Calculated properties

DFT (PBEsol) predicts that K$_4$Ca$_4$AsP$_3$ [P$\bar{1}$] has an energy relative to the ordered I4mm structure of -0.260 meV/atom. TM gives MgCo2AsP [Fmm2] (Fmm2 order) (remark: doubtful: it includes the strain energy of another functional's geometry) an energy relative to the ordered I4mm structure of -7.719 meV/atom.